DFT results

SG4 run on TaPbSeS (space group C2/m) (remark: doubtful: it includes the strain energy of another functional's geometry) finished: heat of formation = -0.78 eV/atom
rVV10 run on Rb2PdCl3I (space group Amm2) (remark: doubtful: it includes the strain energy of another functional's geometry) finished: heat of formation = -1.47 eV/atom
r²SCAN run on La4N2SSe2 (space group C2/m) finished: heat of formation = -2.18 eV/atom
PBEsol+D3(BJ)-ATM run on ScLaSe3 (space group P2_1/m) (remark: doubtful: it includes the strain energy of another functional's geometry) finished: heat of formation = -1.76 eV/atom
PET-OMat-S (machine-learned potential) run on Mg3La3AuIn2 (space group P-62m) finished: heat of formation = -0.50 eV/atom
PET-OMat-S+D3(BJ) (machine-learned potential) run on ordered P2Se2.75S0.25 (space group P1) (remark: doubtful: it relaxed to a cell whose proportions differ from the given one's by over 8%) finished: heat of formation = -0.04 eV/atom
r²SCAN run on Pt5NiCu6 (space group Immm) (remark: doubtful: it includes the strain energy of another functional's geometry) finished: heat of formation = -0.12 eV/atom
MACE-MPA-0 (machine-learned potential) run on Sr2ScO3Cl (space group P4/nmm) finished: heat of formation = -3.16 eV/atom
SevenNet-l3i5 (machine-learned potential) run on SrMgPdAg (space group R3m) finished: heat of formation = -0.44 eV/atom
PET-OMAD-S (machine-learned potential) run on Ag9Cu (space group P4/mmm) finished: heat of formation = 0.02 eV/atom
HSE06 run on BaY4In5 (space group P4/mmm) (remark: doubtful: it includes the strain energy of another functional's geometry) finished: heat of formation = -0.57 eV/atom
PBEsol run on YNiB4 (space group I4/mmm) finished: heat of formation = -0.61 eV/atom
PET-OMat-S (machine-learned potential) run on Co2Al3Si (space group Fd-3m) finished: heat of formation = -0.48 eV/atom
PBEsol run on TiSnGe2O8 (space group Immm) finished: heat of formation = -2.05 eV/atom
r²SCAN+SOC run on HfPtSi (space group Pnma) finished: heat of formation = -1.15 eV/atom
r²SCAN run on PtCoNi2Ge4 (space group Pm) finished: heat of formation = -0.30 eV/atom
LDA run on La5Y3S8 (space group R-3m) (remark: doubtful: it includes the strain energy of another functional's geometry) finished: heat of formation = -2.29 eV/atom
PBEsol run on Ni2CuAl4 (space group Amm2) finished: heat of formation = -0.43 eV/atom
r²SCAN run on In2Ag4BiSb (space group Amm2) finished: heat of formation = 0.07 eV/atom
LDA run on Hf2Zr2SnS10 (space group C2/m) (remark: doubtful: it includes the strain energy of another functional's geometry) finished: heat of formation = -1.53 eV/atom
PET-MAD-S 1.6 (machine-learned potential) run on Ta5Sb4 (space group I4/m) finished: heat of formation = -0.19 eV/atom
HSE06 run on Mn3CoFe6Ni6 (space group I4mm) (remark: doubtful: it includes the strain energy of another functional's geometry) finished: heat of formation = -0.09 eV/atom
PET-OMAD-S+D3(BJ) (machine-learned potential) run on SrTe (space group P63/mmc) finished: heat of formation = -1.71 eV/atom
PET-OMat-S (machine-learned potential) run on Sn2Si2CGe3 (space group Cmm2) finished: heat of formation = 0.26 eV/atom